Computed values

[r2SCAN+rVV10] C12H12O6P2Pb (space group C2/c): E above hull = 120 meV per atom, cohesive energy (E_coh) = 5.08 eV atom⁻¹, density ρ = 2.51 g cm⁻³, energy of formation including the spin-orbit interaction = -0.591 eV atom⁻¹